DFT results

TaRh2B2 (space group P31) (wavelength: 633, thickness: 10) was studied in r2SCAN meta-GGA, where its smallest principal value of ħω_p equals 1.64 eV, its R at 633 nm equals 54 %, its localised surface plasmon Q factor (−ε_1/ε_2) for 633 nm light equals 0.00, its L* colour parameter equals 79, its a* value equals -1 and its yellowness (b*) equals -1.
Ca4Si3O9(OH)2 (space group Ama2) was studied in r2SCAN meta-GGA, where its static ε_r equals 7.8.
Within anisotropic Eliashberg theory in PBEsol, Ba2PtGa (space group Amm2) is found to have an anisotropic Eliashberg T_c of 3.1 K.
cesium silver bismuth chloride double perovskite was studied in DD-r2SCANH with spin-orbit coupling, where its DD-r2SCANH minimum direct gap minus fundamental gap equals 0.46 eV.
Within r2SCAN, of the electrons alone, at long wavelengths, Bi2(CO3)2(SO4) (space group P-421m) is found to have a refractive index n of 1.733 and a Δn of 0.247.
Within r2SCAN meta-GGA, CsCl-type LuHg is found to have a magnetic moment of 0.00 μ_B/atom.
Within r2SCAN, averaged at 300 K, K2InAlS4 (space group I-4) is found to have an average hole effective mass of 1.63 m_e.
MgCoAs (space group P4/nmm) was studied in r2SCAN meta-GGA, where its atomic volume equals 15.3 Å^3/atom.
K2TiH6 (space group P-62m) (element: K) was studied in r2SCAN meta-GGA, where its V_zz(K) equals 3.39 10²¹ V/m², its potassium quadrupole asymmetry parameter equals 0.00, its C_Q(³⁹K) equals 4.95 MHz and its ³⁹K quadrupole resonance frequency ν_NQR equals 2.47 MHz.
Within HSE06 hybrid DFT, Li3BiF6 (space group Fm-3m) is found to have a clamped-ion dielectric permittivity ε(∞) of 3.08, a lowest Γ-point optical vibrational wavenumber of -229 cm⁻¹ and a highest zone-centre phonon wavenumber with the longitudinal-optical (LO) correction of 654 cm⁻¹.
Within HSE06 hybrid DFT, Mg4HgO5 (space group P3m1) is found to have a computed band-gap energy of 2.47 eV.
CsPd2AuTe4 (space group Cmmm) was studied in DFT (PBE), where its computed band-gap energy equals 0.16 eV.